Simulation summary

Crystal; Symmetry; Case; Theory; Remark; Result
Ti3Nb13; #38; -; r2SCAN; -; electronic DOS in a window of about ±0.4 eV centered on the Fermi energy 1.444 states/eV per atom
Pt7Pd2; #162; (0001) facet, 6.8 Å film; r2SCAN+rVV10; -; electronic DOS in a window of about ±0.2 eV centered on the Fermi energy 2.231 states/eV per atom
TiRhPtAu; #119; -; vdW-DF-cx; -; electronic DOS in a window of about ±0.4 eV centered on the Fermi energy 0.627 states/eV per atom
V3SiC; Pnma; (001) surface, 5.6 Å film; HSE06; doubtful: it includes the strain energy of another functional's geometry; γ_surf 3.05 J/m2
SrH2PbO2Br2; #8; -; PBEsol; -; "reciprocal of the direction-averaged inverse hole effective mass 1.645 m_0; G_VRH 12.41 GPa; modulus of elasticity (Hill average) 32.70 GPa; polycrystalline Poisson's ratio ν (Hill average) 0.318; longitudinal wave speed c_L in a polycrystal 2.938 km/s"
Nb2MnPd; P4/mmm; (110) surface, 4.1 Å film; PBEsol; -; electronic DOS in a window of about ±0.2 eV centered on the Fermi energy 1.088 states/eV per atom
CdZn2S2Te; #156; -; WC; -; calculated minimum direct energy gap 0.349 eV
CaNi2Ga2; -; film with its surfaces parallel to the (100) planes, about 8 Å thick, with Sr for the outermost Ca; r2SCAN; -; electronic DOS in a window of about ±0.2 eV centered on the Fermi energy 0.566 states/eV per atom
Sc4In3N7; #146; -; r2SCAN; -; "calculated largest eigenvalue gap in the neighborhood of the Fermi level 2.216 eV; calculated ε(lowest unoccupied) − ε(highest occupied) 2.216 eV"
Ti3Ir2Ge3; P-62m; (10-10) surface, 18.3 Å film; LDA; -; electron work function 4.89 eV
Ag3TaSSe3; #160; neutral sulfur vacancy, 32-atom cell; HSE06; -; "calculated largest eigenvalue gap in the neighborhood of the Fermi level 2.347 eV; calculated ε(lowest unoccupied) − ε(highest occupied) 2.347 eV"
Pd5InSe; #123; substitutional tellurium on the selenium site, 1 in 4; PBEsol; -; electronic DOS in a window of about ±0.4 eV centered on the Fermi energy 0.420 states/eV per atom
tetragonal zircon bismuth vanadate; #141; (100) facet, 11.0 Å film; HISS+SOC; -; calculated minimum direct energy gap 4.062 eV
LaCrF6; Fm-3m; -; PET-OMat-S (machine-learned potential); -; lowest optical phonon frequency at Γ (imaginary shown as negative) 28.34 cm-1
MgIn2S2Te2; #5; -; r2SCAN; -; conduction-band effective mass 0.22 m_0
Sr4Pd8BiSb3; #42; -; PET-OMat-S (machine-learned potential); -; volume per atom 24.4 Å³ per atom